{"compound": "tetragonal Mo2O", "space_group": "I41/amd, no. 141", "method": "G0W0@r²SCAN", "G0W0 quasiparticle lifetime of electrons 2 eV above the Fermi level [fs]": 3.9, "mean free path for inelastic scattering of 2 eV electrons at the G0W0 level [nm]": 1.1, "mean free path for inelastic scattering of 5 eV electrons at the G0W0 level [nm]": 0.6, "inelastic lifetime τ of 2 eV holes in the G0W0 approximation [fs]": 5.0, "inelastic mean free path (IMFP) of 2 eV holes from G₀W₀ [nm]": 2.1}
{"compound": "tetragonal Cu3Ag", "space_group": "P4/nmm, no. 129", "method": "G0W0@r²SCAN", "G0W0 quasiparticle lifetime of electrons 2 eV above the Fermi level [fs]": 12.2, "mean free path for inelastic scattering of 2 eV electrons at the G0W0 level [nm]": 16.4, "mean free path for inelastic scattering of 5 eV electrons at the G0W0 level [nm]": 2.9, "inelastic lifetime τ of 2 eV holes in the G0W0 approximation [fs]": 22.5, "inelastic mean free path (IMFP) of 2 eV holes from G₀W₀ [nm]": 2.5}